First-principles data

## In2O3 (amorphous), In atom (bonded to 5 O; 3.96 Å from the defect) (the lower in coupling of 2 such) at an O vacancy (charge 0; the missing O was bonded to 3 In; nearest metals In at 1.9 Å, In at 2.4 Å, In at 3.1 Å, In at 3.7 Å and In at 3.8 Å)
LAK on r2SCAN geometries results
remark: such values missed their lab check, which had only other elements; a learned potential made the glass; the structure isn't a minimum in HSE06; it may ionize in a larger cell; includes a lasting rearrangement of the glass
¹¹⁵In NMR quadrupolar coupling parameter C_Q: 142 MHz

## amorphous InGaZnO4, In atom (bonded to 5 O at 2.07 to 2.27 Å), defect-free, quenched sample 6
r²SCAN results
remark: such values missed their lab check, which had only other elements; a learned potential made the glass
¹¹⁵In NMR quadrupolar coupling parameter C_Q: -222 MHz
η (EFG): 0.85

## amorphous InGaZnO_x (In/Ga/Zn molar ratio 4/2/3), In atom (neighbours O at 2.11, 2.11, 2.20, 2.21 and 2.53 Å; H at 1.79 Å; nearest metal Ga at 3.32 Å; 1.79 Å from the defect) at an O vacancy holding one H (charge -1; as H on metal; the missing O was bonded to 3 In; nearest metals In at 1.7 Å, In at 2.1 Å, In at 2.3 Å, Ga at 3.0 Å and Zn at 3.1 Å)
r²SCAN results
remark: such values missed their lab check, which had only other elements; a learned potential made the glass; it may ionize in a larger cell; metals trap two of the electrons, and in HSE06 such forms are almost never as stable as charge +1
¹¹⁵In NMR quadrupolar coupling parameter C_Q: 302 MHz
η (EFG): 0.71

## amorphous InGaZnO_x (In/Ga/Zn molar ratio 3/1/1), In atom (bonded to 5 O; to 6 O without the defect; 2.45 Å from the defect) at an O vacancy (charge 0; the missing O was bonded to 3 In and 1 Ga; nearest metals In at 2.1 Å, In at 2.1 Å, Ga at 2.2 Å, In at 2.4 Å and In at 2.6 Å)
LAK on r2SCAN geometries results
remark: such values missed their lab check, which had only other elements; a learned potential made the glass; it may ionize in a larger cell
¹¹⁵In NMR quadrupolar coupling parameter C_Q: 178 MHz

## amorphous ternary oxide containing indium and gallium in a mole ratio of 3 to 1, In atom (bonded to 4 O and 1 H; to 4 O without the defect; 1.96 Å from the defect) at interstitial H (charge -1; as H on metal; nearest metals In at 1.9 Å, In at 2.0 Å, In at 3.2 Å, In at 3.4 Å and In at 3.5 Å)
r²SCAN results
remark: such values missed their lab check, which had only other elements; a learned potential made the glass; usually not the lowest form at this charge; the sign means little, as η is near 1
¹¹⁵In NMR quadrupolar coupling parameter C_Q: -240 MHz
η (EFG): 0.97

## amorphous InGaZnO_x (In/Ga/Zn molar ratio 2/1/1), In atom (bonded to 4 O; to 5 O without the defect; 2.79 Å from the defect) at an O vacancy (charge +2; the missing O was bonded to 3 In and 1 Zn; nearest metals Zn at 2.1 Å, In at 2.2 Å, In at 2.8 Å, In at 2.9 Å and Ga at 3.1 Å)
r²SCAN results
remark: such values missed their lab check, which had only other elements; a learned potential made the glass; includes a lasting rearrangement of the glass
¹¹⁵In NMR quadrupolar coupling parameter C_Q: 198 MHz
η (EFG): 0.62

## amorphous ternary oxide containing indium and zinc in a mole ratio of 1 to 3, In atom (bonded to 5 O and 1 H; to 6 O without the defect; 1.85 Å from the defect) at an O vacancy holding two H (charge +2; as one H on metal and a hydroxyl; the missing O was bonded to 3 In and 1 Zn; nearest metals Zn at 2.1 Å, In at 2.1 Å, In at 2.2 Å, In at 2.7 Å and Zn at 2.8 Å)
r²SCAN results
remark: such values missed their lab check, which had only other elements; a learned potential made the glass
¹¹⁵In NMR quadrupolar coupling parameter C_Q: -232 MHz
η (EFG): 0.28

## amorphous InGaZnO_x (In/Ga/Zn molar ratio 10/1/1), In atom (bonded to 6 O; 3.84 Å from the defect) at interstitial H (charge +1; as a hydroxyl; nearest metals In at 2.6 Å, In at 2.7 Å, In at 2.7 Å, Ga at 2.9 Å and In at 3.0 Å)
r²SCAN results
remark: such values missed their lab check, which had only other elements; a learned potential made the glass
¹¹⁵In NMR quadrupolar coupling parameter C_Q: 127 MHz
η (EFG): 0.37

## amorphous InGaZnO_x (In/Ga/Zn molar ratio 5/1/3), In atom (bonded to 6 O at 2.11 to 2.33 Å), pristine, quenched model 4
LAK on r2SCAN geometries results
remark: such values missed their lab check, which had only other elements; a learned potential made the glass
¹¹⁵In NMR quadrupolar coupling parameter C_Q: 220 MHz

## amorphous In-Zn oxide (In:Zn = 1:1), In atom (bonded to 5 O and 1 H; to 6 O without the defect; 2.03 Å from the defect) at an O vacancy holding one H (charge -1; as H on metal; the missing O was bonded to 2 In and 1 Zn; nearest metals In at 1.9 Å, Zn at 2.1 Å, In at 2.2 Å, In at 3.2 Å and Zn at 3.6 Å)
LAK on r2SCAN geometries results
remark: such values missed their lab check, which had only other elements; a learned potential made the glass; the structure isn't a minimum in HSE06; it may ionize in a larger cell; metals trap two of the electrons, and in HSE06 such forms are almost never as stable as charge +1
¹¹⁵In NMR quadrupolar coupling parameter C_Q: 152 MHz

## amorphous In-Ga-Zn oxide (In:Ga:Zn = 5:1:6), In atom (bonded to 4 O and 1 H; to 4 O without the defect; 2.02 Å from the defect) at an O vacancy holding one H (charge +1; as H on metal; the missing O was bonded to 2 In and 2 Zn; nearest metals Zn at 1.9 Å, In at 2.0 Å, In at 2.2 Å, Zn at 2.4 Å and Zn at 3.0 Å)
HSE06 on r2SCAN geometries results
remark: such values missed their lab check, which had only other elements; a learned potential made the glass
¹¹⁵In NMR quadrupolar coupling parameter C_Q: 219 MHz

## amorphous InGaZnO_x (In/Ga/Zn molar ratio 1/1/4), In atom (bonded to 6 O at 2.11 to 2.40 Å), pristine, quenched model 3
LAK on r2SCAN geometries results
remark: such values missed their lab check, which had only other elements; a learned potential made the glass
¹¹⁵In NMR quadrupolar coupling parameter C_Q: 237 MHz

## amorphous InGaZnO_x (In/Ga/Zn molar ratio 4/1/1), In atom (bonded to 5 O and 1 H; to 5 O without the defect; 2.07 Å from the defect) at interstitial H (charge -1; as H on metal; nearest metals Zn at 1.7 Å, In at 2.1 Å, Ga at 2.2 Å, In at 3.2 Å and In at 3.7 Å)
HSE06 on r2SCAN geometries results
remark: such values missed their lab check, which had only other elements; a learned potential made the glass; usually not the lowest form at this charge; includes a lasting rearrangement of the glass
¹¹⁵In NMR quadrupolar coupling parameter C_Q: -456 MHz

## amorphous InGaZnO_x (In/Ga/Zn molar ratio 3/2/1), In atom (bonded to 6 O; to 5 O without the defect; 2.81 Å from the defect) at an O vacancy (charge +2; the missing O was bonded to 3 In and 1 Ga; nearest metals Ga at 2.1 Å, In at 2.3 Å, In at 2.4 Å, In at 2.8 Å and Zn at 2.9 Å)
LAK on r2SCAN geometries results
remark: such values missed their lab check, which had only other elements; a learned potential made the glass; includes a lasting rearrangement of the glass
¹¹⁵In NMR quadrupolar coupling parameter C_Q: 161 MHz